DFT (r2SCAN) predicts that Rb2HfBr6 in I4/m has a formation energy of -1.99 eV per atom.

rVV10 gives As3SbSe2Te4 in #160 a formation energy of -0.04 eV per atom.

r2SCAN+D3(BJ) predicts that In6Ir in #123 has a formation energy of -0.07 eV per atom.

PET-MAD-S 1.6 (machine-learned potential) gives Ga5As3Sb2 in #44 a formation energy of -0.34 eV per atom.

DFT (PBEsol) gives AgSO4 in I-4 a formation energy of -0.95 eV per atom.

SCAN gives CaLi2Si in #216 a formation energy of -0.28 eV per atom.

vdW-DF3-opt2 gives W3P2N in #155 (remark: doubtful: it includes the strain energy of another functional's geometry) a formation energy of -0.16 eV per atom.

hybrid DFT (HSE06) predicts that ZnInGaSnN4 in Pm has a formation energy of -0.04 eV per atom.

r2SCAN+D3(BJ)-ATM predicts that CuSc6P2 in #189 has a formation energy of -0.85 eV per atom.

DFT (r2SCAN) gives Pt6VTiSc4 in #12 a formation energy of -1.11 eV per atom.

hybrid DFT (HSE06) gives RaAu2I6 in I4/mmm (remark: doubtful: it includes the strain energy of another functional's geometry) a formation energy of -0.70 eV per atom.

r2SCAN+D3(BJ) gives InScY2N4 in #123 a formation energy of -1.51 eV per atom.